compound & space group & theory & enthalpy of formation [eV per atom] \\
\hline
Rh$_2$TiZn & P4/mmm & MS-PBEl & -0.79 \\